Calculated properties

With r²SCAN+rVV10, we obtain for cubic BiPtCa in F4̄3m, #216 an E_f of -0.81 eV atom⁻¹.
Calculations on tetragonal Al₂Ni₈Si in P4/mmm, #123 with r²SCAN yield a mass density of 7.38 g/cc, a cohesive energy of 4.87 eV atom⁻¹ and a density of states at the Fermi energy of 0.495 per eV per atom.